GGA-PBEsol run on hexagonal Ni₂In, compare: mixture finished: GGA-PBEsol bandgap Eg = 0.00 eV
r²SCAN run on monoclinic CaAl₂GeO₆ [C2, monoclinic] finished: theoretical density = 3.98 g/cm3, decomposition energy (negative if stable) = 47 meV atom⁻¹, cohesive energy (E_coh) = 5.93 eV/atom
r²SCAN+rVV10 run on YAlO3 [Pnma] finished: formation energy per atom = -3.71 eV/atom; vs experiment: formation enthalpy -1813.4 kJ/mol (perovskite, 298 K)
Our DFT code (PBEsol) run on Cu: the Cu(111) surface with 1 O and 1 Si added, structure a1ea84 finished: energy change from the start = -0.25 eV
r²SCAN+D4 run on Zr4Si3Te5 [P-42m] finished: net spin moment = 0.00 μ_B/atom
r²SCAN run on VFeAs2 [P21/m] finished: theoretical density = 6.99 g/cm3, cohesive energy (E_coh) = 4.12 eV/atom, total density of states (TDOS) at EF = 0.492 per eV per atom
VASP (PBEsol with hybrid band edges) run on CuGaSe₂ with Li impurities at 10^17.2 cm⁻³, obtained under growth conditions of T = 600 °C, anion share 1 and Cu share 1 (remark: a lower limit) finished: log10 dopant solubility [cm^-3] = 21.50
HSE run on trigonal Ca₃Mg₅Cu₂P₆ [P3m1, trigonal] finished: calculated energy band gap = 1.03 eV
r²SCAN+rVV10 run on monoclinic Cs₃ScCl₆ [P2₁/c, monoclinic], spin-unpolarized finished: theoretical density = 3.10 g/cm3, cohesive energy (E_coh) = 3.88 eV/atom
r²SCAN run on trigonal K₃Nb₃O₆(BO₃)₂ [P31m, trigonal] finished: formation energy per atom = -2.75 eV/atom
GGA-PBEsol run on monoclinic dibasic calcium phosphate [Cc, monoclinic] finished: formation energy per atom = -2.45 eV/atom; vs experiment: CaHPO4 (P-1): formation enthalpy -1814.4 kJ/mol, or -2.6864 eV/atom (single crystal, 298 K)
r²SCAN run on hexagonal TiIr₃B₄ [P6₃/m, hexagonal] finished: formation energy per atom = -0.50 eV/atom
HSE run on tetragonal cadmium(II) bromide [I-42d, tetragonal] finished: calculated energy band gap = 3.74 eV; vs experiment: CdBr2 (R-3m): band gap 4.5 eV
r²SCAN+D4 run on rhombohedral yttrium(III) iodide [R-3, rhombohedral] finished: theoretical density = 4.48 g/cm3, decomposition energy (negative if stable) = -217 meV atom⁻¹; vs experiment: density 4.62 g/cm³ (trigonal)
r²SCAN+rVV10 run on orthorhombic caesium calcium iodide [Pnma, orthorhombic] finished: theoretical density = 4.13 g/cm3, decomposition energy (negative if stable) = 15 meV atom⁻¹, cohesive energy (E_coh) = 3.31 eV/atom; vs experiment: density 4.1 g/cm³ (single crystal)
r²SCAN run on SmNi2As2 [I4/mmm] finished: theoretical density = 8.52 g/cm3, decomposition energy (negative if stable) = 23 meV atom⁻¹, total density of states (TDOS) at EF = 0.35 per eV per atom
r²SCAN run on AgScS2 [Cm] finished: formation energy per atom = -1.39 eV/atom
r²SCAN+rVV10 run on Zr2MoRh [Fm-3m] finished: net spin moment = 0.00 μ_B/atom
r²SCAN run on cubic Ba₂CaBiO₆ [Fm-3m, cubic] finished: theoretical density = 6.35 g/cm3, cohesive energy (E_coh) = 4.79 eV/atom, total density of states (TDOS) at EF = 0.604 per eV per atom
GGA-PBE run on cubic antiperovskite Ba₃SbN [Pm-3m, cubic] finished: theoretical density = 5.39 g/cm3, decomposition energy (negative if stable) = 58 meV atom⁻¹, cohesive energy (E_coh) = 3.54 eV/atom, total density of states (TDOS) at EF = 0.06 per eV per atom
HSE run on monoclinic niobium dioxychloride [P2₁/m, monoclinic] finished: calculated minimum direct energy gap = 3.55 eV
r²SCAN run on Ca5Pd2Ge [Fmmm] finished: atomic volume = 26.8 A^3/atom
r²SCAN+rVV10 run on monoclinic AsPSe₃ [P2₁/c, monoclinic] finished: atomic volume = 25.8 A^3/atom
r²SCAN run on tetragonal Co₄Zn₅Ge₃ [P4mm, tetragonal] finished: atomic volume = 13.7 A^3/atom
r²SCAN run on cubic YGa(110) surface [Pm-3m, cubic] finished: vacuum work function = 3.30 eV
r²SCAN+rVV10 run on cubic Ag₃NbTe₄ [P-43m, cubic] finished: theoretical density = 6.05 g/cm3, decomposition energy (negative if stable) = 9 meV atom⁻¹, cohesive energy (E_coh) = 3.54 eV/atom
r²SCAN+rVV10 run on NaY3C [P-3m1] finished: atomic volume = 27.6 A^3/atom
r²SCAN run on CaZnSi3O8 [P-1], neutral O vacancy finished: total magnetic moment difference (cell with one vacancy minus perfect cell) = 0.00 Bohr magnetons
r²SCAN run on tetragonal USiS [P4/nmm, tetragonal] finished: theoretical density = 8.14 g/cm3, decomposition energy (negative if stable) = 52 meV atom⁻¹, cohesive energy (E_coh) = 5.52 eV/atom, total density of states (TDOS) at EF = 1.02 per eV per atom; vs experiment: density 8.42 g/cm³ (tetragonal, calculated from X-ray cell)
Quantum ESPRESSO (PBE, equivalent core) run on H₂N-Si(CH₂)-O-Si-F dimer configuration at ε = +0.5% finished: ΔEB(Si 2p) of the left atom = 1.57 eV, Si 2p chemical shift for the right-hand atom = 2.09 eV
r²SCAN run on trigonal Cs₃AcAsO₃(AsO₄) [P3m1, trigonal] finished: atomic volume = 21.7 A^3/atom
r²SCAN run on orthorhombic PrPt [Pnma, orthorhombic] finished: theoretical density = 11.37 g/cm3, decomposition energy (negative if stable) = -99 meV atom⁻¹, total density of states (TDOS) at EF = 0.52 per eV per atom